Computed values

1. Mg-Ti-Rh compound MgTiRh [P4/nmm], compare: mixture: LDA against the same mixture relaxed again LDA decomposition energy (compound minus competing-phase mixture) -16 meV/atom
2. lanthanum palladium antimonide LaPdSb2 [P4/nmm], compare: mixture: LDA against the same mixture relaxed again LDA decomposition energy (compound minus competing-phase mixture) -19 meV/atom
3. tantalum nitride Ta4N5 [I4/m], compare: mixture: LDA against the same mixture relaxed again LDA decomposition energy (compound minus competing-phase mixture) -18 meV/atom
4. Pa-Al compound Pa4Al3 [P6/mmm], compare: mixture: LDA against the same mixture relaxed again LDA decomposition energy (compound minus competing-phase mixture) 61 meV/atom
5. Pr-Nb-Ir compound PrNb2Ir2 [I4/mmm], compare: mixture: LDA against the same mixture relaxed again LDA decomposition energy (compound minus competing-phase mixture) 22 meV/atom
6. CeCu2In [Fm-3m], compare: mixture: LDA against the same mixture relaxed again LDA decomposition energy (compound minus competing-phase mixture) 13 meV/atom
7. yttrium tin telluride Y5SnTe5 [C2/m], compare: mixture: LDA against the same mixture relaxed again LDA decomposition energy (compound minus competing-phase mixture) -14 meV/atom
8. vanadium boride V5B6 [Cmmm], compare: mixture: LDA against the same mixture relaxed again LDA decomposition energy (compound minus competing-phase mixture) 5 meV/atom